DFT results

We ran LDA on yttrium scandium nitride (Y2Sc3N5) (#71) (remark: doubtful: it includes the strain energy of another functional's geometry) and found that its formation energy from the elements is -2.1 eV atom⁻¹.

When SnSiO4 (#4) is calculated with PBE, the calculated direct gap E_g,dir is 2.560 eV.

When HgMn2SeTe2 (#156) is calculated with LDA (remark: not the ground state), the magnetic moment per atom is 1.6 μB/atom.

When BiSbO2Te2 (#65) (under 1.5 GPa pressure) is calculated with PET-OMat-S (machine-learned potential), the mean atomic volume is 24 Å³ per atom.

When ScInO3 (R32) (-1.5% biaxial strain in the (0001) plane) is calculated with MACE-MPA-0 (machine-learned potential), the total energy per atom referenced to zero strain is 5.483 meV/atom and the average in-plane stress (tensile positive) is -4.656 GPa.

When NaLaHfTiO6 (#216) is calculated with PBEsol (remark: doubtful), the m_h* (harmonic average over directions) is 1.350 m_0.

We ran GLLB-SC on a nanosheet of ZrPtS2Se2 (in-plane ε_xx = ε_yy = -0.75%) and found that its m_h* (harmonic average over directions) is 0.595 m_0.

When titanium cobalt nickel silicide (Ti4CoNi3Si4) (#6) (+2% isotropic strain within the (001) plane) is calculated with PBE, the a-axis length is 6.277 Å, the b-axis lattice constant is 3.734 Å, the lattice parameter c is 6.912 Å, the density ρ is 5.523 g/cm^3, the mean nearest-neighbour distance is 2.413 Å and the shortest Si–X distance (X in the first shell) is 2.297 Å.

We ran PET-OMat-S+D3(BJ) (machine-learned potential) on lead zirconium titanium oxide (Pb3ZrTi2O9) (#25) (+1.5% isotropic strain within the (100) plane) and found that its total energy per atom referenced to zero strain is 2.970 meV/atom and its average in-plane stress (tensile positive) is 2.223 GPa.

We ran r2SCAN on Ge2SbGaTe5 (P3m1) (remark: doubtful: it includes the strain energy of another functional's geometry) and found that its formation energy from the elements is -0.1 eV atom⁻¹.

When CaSn3O4 (Cm) (at 2 GPa) is calculated with r²SCAN+rVV10, the mean atomic volume is 16 Å³ per atom.

We ran PBEsol on wurtzite InN (P63mc) (at 1.5 GPa) and found that its a-axis length is 3.525 Å, its lattice parameter c is 5.693 Å, its density ρ is 6.986 g/cm^3, its mean nearest-neighbour distance is 2.149 Å, its shortest N–X distance (X in the first shell) is 2.149 Å and its maximum distance from N to its first-shell neighbors is 2.157 Å. In the lab, InN (P63mc) at ambient pressure shows a = 3.54, c = 5.7 Å and a density of 6.8 g/cm³ (298 K).

When TiW2NbCo8 (R3m) is calculated with r2SCAN, the magnetic moment per atom is 1.1 μB/atom.

When zirconium titanium nitride (ZrTiN2) (#166) (under 20 GPa pressure) is calculated with PBE, the a-axis length is 3.068 Å, the lattice parameter c is 14.97 Å, the density ρ is 6.821 g/cm^3, the mean nearest-neighbour distance is 2.141 Å, the shortest Ti–X distance (X in the first shell) is 2.114 Å and the maximum distance from Ti to its first-shell neighbors is 2.114 Å.

We ran LDA on potassium tantalum niobium oxide (K2TaNbO6) (#123) (+3% uniaxial deformation along [100]) and found that its lowest zone-center optical phonon frequency (negative if imaginary) is -279.0 1/cm.

When Au5Cu3Sn8 intermetallic (#12) (biaxially strained by +1.5% in the (001) plane, cell otherwise fixed) is calculated with MACE-MPA-0 (machine-learned potential), the total energy per atom referenced to zero strain is 4.568 meV/atom and the average in-plane stress (tensile positive) is 2.103 GPa.

When CaTiGa4 intermetallic (#191) is calculated with r2SCAN, the calculated band gap is 0.0 eV.

When hafnium zirconium oxide (HfZrO4) (#115) (+1.2% isotropic strain within the (001) plane) is calculated with PBEsol, the a-axis length is 3.612 Å, the lattice parameter c is 5.130 Å, the density ρ is 8.280 g/cm^3, the mean nearest-neighbour distance is 2.078 Å, the shortest O–X distance (X in the first shell) is 2.073 Å and the maximum distance from O to its first-shell neighbors is 2.084 Å.

We ran PBE on tantalum molybdenum sulfide (TaMoS4) (#187) and found that its electronic density of states near the Fermi level (within about 0.2 eV) is 0.390 states/eV per atom.

When barium titanium niobium oxide (Ba2TiNbO6) (#225) is calculated with SevenNet-l3i5 (machine-learned potential), the bulk modulus B_0 is 153 GPa.

We ran LDA on Ga4S3Te3 (#71) (under 4 GPa pressure) and found that its electronic density of states near the Fermi level (within about 0.2 eV) is 0.366 states/eV per atom.

When CuNbO3 (R3c) is calculated with MACE-MPA-0+D3(BJ) (machine-learned potential), the relative total energy (R-3c phase taken as zero) is -0.45 meV/atom.

We ran PBE on Zr2PtNiSn2 intermetallic (#160) and found that its electron effective mass is 0.85 m_0.

When GeSi2C3 (#8) is calculated with PBE, the electronic density of states near the Fermi level (within about 0.4 eV) is 0.185 states/eV per atom.

We ran MACE-MPA-0 (machine-learned potential) on copper indium scandium oxide (Cu4In3ScO8) (#10) and found that its formation energy from the elements is -1.6 eV atom⁻¹.

When Ag5Cu2Al5 (P3m1) is calculated with rev-vdW-DF2, the mean atomic volume is 16 Å³ per atom.

When scandium indium aluminum nitride (ScInAl2N4) (#156) is calculated with PBE, the ε_∞ (isotropic average) is 5.877 and the isotropically averaged refractive index n(λ → ∞) is 2.424.

When indium phosphide (InP) (#187) is calculated with PBE+D3(BJ), the bulk modulus B_0 is 72 GPa. Experimentally, InP (zincblende, F-43m) has a bulk modulus of 72.3 GPa (300 K, derived from measured elastic stiffnesses).

When willemite-II Si3N4 (+2% isotropic strain within the (001) plane) is calculated with PBE, the total energy per atom referenced to zero strain is 8.794 meV/atom and the average in-plane stress (tensile positive) is 7.358 GPa.

We ran vdW-DF-cx on fluorite MgF2 (Fm-3m) (-1% uniaxial strain along [110]) and found that its electron effective mass is 0.49 m_0.

When Ga4TeSe3 (#156) is calculated with PBE+D3(BJ), the bulk modulus B_0 is 31 GPa.

When barium mercury tin hydride (Ba2HgSnH8) (#99) is calculated with revPBE, the electronic density of states near the Fermi level (within about 0.4 eV) is 0.095 states/eV per atom.